SnGeSSe3 [No. 12], neutral Sn_{S} center, 24-site supercell by HSE06+D3(BJ) (remark: doubtful: a label or description may not fit the structure that was computed) → computed E_LUMO − E_HOMO 0.000 eV
Na2BiInSe4 [No. 10], neutral Bi_{Na} center (site 1 of 2), 32-site supercell by vdW-DF2 (remark: doubtful) → computed E_LUMO − E_HOMO 0.000 eV
delta-SrSiO3, Cr_{Si} center (site 3 of 3), 1 of 6 replaced by DFT-PBEsol → computed E_LUMO − E_HOMO 1.232 eV
AgHg2TlS4 [I-42m], Cd substituting for Ag, 1 in 4 by PBEsol+D3(BJ) → computed E_LUMO − E_HOMO 0.000 eV
CsCdZn3As3 [No. 25], neutral Zn_{i} center, 32-site supercell by TM → computed E_LUMO − E_HOMO 0.000 eV
Cs2Ge3Te5 [No. 12], Ba_{Cs} center, 1 of 6 replaced by AM05 → computed E_LUMO − E_HOMO 0.000 eV
Cd6Zn2Se5Te3 [No. 156], Sb_{Se} center (site 2 of 5), 1 of 15 replaced by DFT-PBEsol → computed E_LUMO − E_HOMO 0.000 eV
Cd3S2Te [P63mc], neutral Cd-on-Te antisite, 48-atom cell by DFT-r2SCAN → computed E_LUMO − E_HOMO 0.000 eV
Ti2SnPtS8 [P3m1], neutral Ti vacancy (site 1 of 2), 36-atom cell by TASK (remark: doubtful: the moment doesn't fit the electron count, so bands are partly filled on this k-mesh) → computed E_LUMO − E_HOMO 0.000 eV
two-layer pseudowollastonite (CaSiO3), vanadium replacing silicon (site 1 of 2), 1 of 6 replaced by r2SCAN+rVV10 → computed E_LUMO − E_HOMO 1.702 eV
trigonal Se [No. 152], Mn_{Se} center, x_Mn = 11.1% by GAM → computed E_LUMO − E_HOMO 0.026 eV
ScVO4 [C2/c], Ru substituting for V, 1 in 4 by DFT-HSE06 → computed E_LUMO − E_HOMO 1.910 eV, total spin moment per cell 1 μB, largest atomic spin magnetic moment 0.661 μB
In8P3As2Sb3 [Cm], neutral Sb vacancy (site 3 of 3), 48-atom cell by DFT-r2SCAN → computed E_LUMO − E_HOMO 0.000 eV
chalcopyrite CdGeAs2 [I-42d] by DFT-r2SCAN → computed E_LUMO − E_HOMO 0.101 eV
Ga2AlBP4 [No. 156], neutral P_{Al} center, 32-site supercell by r2SCAN+rVV10 → computed E_LUMO − E_HOMO 0.000 eV
stannite-type Cu2CdSiTe4, Sn_{Te} center, 1 of 16 replaced by DFT-HSE06 → computed E_LUMO − E_HOMO 0.000 eV
ScAgTiS4 [No. 74], Ga_{Ti} center, 1 of 4 replaced by AM05 → computed E_LUMO − E_HOMO 0.000 eV
HfZrSnSe6, Ta_{Zr} center in a sheet, 1 of 4 replaced by DFT-HSE06 → computed E_LUMO − E_HOMO 0.000 eV
Ti2Sn2S5Se3 [No. 8], neutral Sn_{Se} center (next to 2 Sn and 1 Ti), 24-site supercell by DFT-HSE06 → computed E_LUMO − E_HOMO 0.172 eV
In3GaP2Sb2 [No. 1], As_{Sb} center (site 2 of 2), 1 of 8 replaced by DFT-PBEsol → computed E_LUMO − E_HOMO 0.000 eV
Sn3Ge8Si [No. 156] by OFR2 → computed E_LUMO − E_HOMO 0.000 eV
In3Ga4As2Sb5 [No. 1], Ge_{As} center (next to 3 Ga and 1 In), 1 of 4 replaced by AM05 → computed E_LUMO − E_HOMO 0.000 eV
Sc2InAl5N8 [No. 6], neutral V_{N} center (site 4 of 8), 32-site supercell by DFT-r2SCAN → computed E_LUMO − E_HOMO 0.000 eV
AgGaTe2 [I-42d], Ge substituting for Ga, 1 in 8 by DFT (LDA) → computed E_LUMO − E_HOMO 0.000 eV
Ga2Al2PAs3 [No. 38], neutral V_{As} center (site 1 of 2), 32-site supercell by DFT-HSE06 → computed E_LUMO − E_HOMO 0.000 eV
RbK2Bi [No. 187], Na_{K} center (next to 3 Bi and 6 K), 1 of 12 replaced by AM05 → computed E_LUMO − E_HOMO 0.000 eV
SrV2O5 [No. 11] by r2SCAN0 → computed E_LUMO − E_HOMO 4.555 eV, largest atomic spin magnetic moment 1.023 μB
Ga7BAs4Sb4 [No. 1], Si_{As} center (site 1 of 4), 1 of 8 replaced by DFT-r2SCAN → computed E_LUMO − E_HOMO 0.000 eV
Zn3In2Ge3N8 [No. 6], O_{N} center (site 2 of 8), 1 of 16 replaced by SG4 → computed E_LUMO − E_HOMO 0.000 eV
Bi2SSe2 [No. 12], Ge_{Bi} center, 1 of 14 replaced by GW (G₀W₀@r2SCAN) → computed E_LUMO − E_HOMO 0.258 eV
Cd3Hg2Se5 [No. 8], Sb_{Se} center (site 3 of 5), 1 of 15 replaced by DFT-PBEsol → computed E_LUMO − E_HOMO 0.000 eV
In7P2As4Sb [R3m], neutral P vacancy (site 1 of 2), 42-atom cell by DFT (LDA) → computed E_LUMO − E_HOMO 0.000 eV